With PBEsol+D3(BJ), we obtain for ordered Mg0.5Zn0.5Si0.5Ge0.5O3 in R3 (remark: doubtful: it includes the strain energy of another functional's geometry) an E_mix (ref. MgZnSi2O6 and MgZnGe2O6, both R3) of 6.835 meV per atom.